PET-OMat-S (machine-learned potential) gives a neutral v_Ni center in MgNiIn5 (P4/mmm) (28-atom supercell, referenced to the pure elements) a defect formation energy of 0.40 eV.

DFT-PBEsol gives a neutral v_Cr center (14-fold site) in Nb4WCr3N4 (Amm2) (24-atom supercell, referenced to the pure elements) a defect formation energy of 3.24 eV.

SCAN+rVV10 predicts that a neutral N interstitial in YHf2Zr3N6 (P-1) (36-atom cell, from the pure elements) (remark: doubtful: it includes the strain energy of another functional's geometry) has a defect formation energy of 2.15 eV.

MACE-MPA-0 (machine-learned potential) predicts that a neutral Sn vacancy in rock-salt SnSe (Fm-3m) (32-atom cell, Sn-rich) has a defect formation energy of 0.70 eV.

DFT-r2SCAN gives a neutral v_Pd center (next to 3 Au, 2 Fe and 7 Pd) in FePd3Au (C2/c) (30-atom supercell, referenced to the pure elements) a defect formation energy of 1.33 eV.

PET-OMat-S (machine-learned potential) gives a neutral v_Mo center (next to 6 Mo and 2 Ru) in Mo8Ru (I4/mmm) (27-atom cell, Ru-rich growth conditions) a defect formation energy of 2.05 eV.

DFT (LDA) gives a neutral P-on-Ga antisite (site 2 of 4) in Ga4AlP3Sb2 (Cm) (30-atom cell, from the pure elements) (remark: doubtful: it includes the strain energy of another functional's geometry) a defect formation energy of 1.94 eV.

DFT-r2SCAN predicts that a neutral H_i center in Ba5Bi2O2 (P4/mmm) (36-atom supercell, referenced to the pure elements) (remark: doubtful) has a defect formation energy of 0.43 eV.

r²SCAN+SOC gives a neutral Y_Rh center (site 2 of 2) in Y4Rh3Au (P4/mmm) (32-atom supercell, referenced to the pure elements) (remark: doubtful: it includes the strain energy of another functional's geometry) a defect formation energy of 3.42 eV.

r²SCAN+rVV10 gives a neutral v_Cl center (2-fold site) in iron tetrachloride (Cmmm) (40-atom cell, Fe-rich growth conditions) (remark: doubtful: it includes the strain energy of another functional's geometry) a defect formation energy of -0.79 eV.

DFT-HSE06 predicts that a neutral Ga-on-P antisite in Ga4Al2PAs5 (R3) (48-atom cell, from the pure elements) (remark: doubtful: it includes the strain energy of another functional's geometry) has a defect formation energy of 2.88 eV.

DFT-PBEsol predicts that a neutral v_Ir center (site 1 of 2) in Ir3CuAl4 (P4/mmm) (32-atom supercell, referenced to the pure elements) has a defect formation energy of 1.79 eV.

DFT-PBEsol gives a neutral Cd vacancy (site 1 of 3) in Cd3InAlO6 (R3m) (33-atom cell, from the pure elements) a defect formation energy of 4.87 eV.

DFT-r2SCAN predicts that a neutral v_O center (site 3 of 8) in BiTeO4 (Cc) (24-atom supercell, referenced to the pure elements) has a defect formation energy of 2.41 eV.

PET-MAD-S 1.6 (machine-learned potential) predicts that a neutral v_Sb center in Sc5Si2Sb (Fmmm) (32-atom supercell, referenced to the pure elements) has a defect formation energy of 4.06 eV.

DFT-PBEsol gives a neutral O_i center in Ru6IrAg (P4/mmm) (32-atom supercell, referenced to the pure elements) a defect formation energy of -0.02 eV.